Computed values

When Sn3S4Se2 (P-3m1) (P-3m1 site ordering, fraction of unlike pairs = 33%) is calculated with LDA (remark: doubtful: it includes the strain energy of another functional's geometry), the ΔE relative to the P-3m1 ordered structure (17% unlike pairs) is 2.122 meV atom⁻¹.
When a 2D sheet of SnO is calculated with r2SCAN, the conduction-band effective mass is 0.51 mₑ.
When NaLi3H4 (Pmmm) (biaxially strained by +1.5% in the (100) plane) is calculated with mBJ, the calculated VBM–CBM gap is 5.5 eV.
When Ba2OsAlO6 (Fm-3m) is calculated with TPSS (remark: not the ground state), the average volume per atom is 12 A^3/atom.
When GaB5N3P3 (Amm2) is calculated with PBE+D3(BJ), the frequency of the lowest Γ-point optical mode (negative values denote imaginary frequencies) is -209.6 1/cm.
We ran r2SCAN on SnMgSeTe (P3m1) and found that its conduction-band effective mass is 0.16 mₑ.
When Al3PAs2 (P3m1) is calculated with PBE, the hole effective mass (harmonic mean over directions) is 0.267 mₑ, the Hill-averaged shear modulus GH is 42.12 GPa, the isotropic Young's modulus in the Voigt–Reuss–Hill (VRH) scheme is 105.8 GPa, the elastic stiffness c11 is 136.0 GPa and the elastic stiffness c12 is 44.33 GPa.
We ran PBE on Cu2InGaO4 (P-3m1) (biaxially strained by -2.4% in the (0001) plane) and found that its perpendicular strain ε⊥ along the (0001) normal is 1.244 %.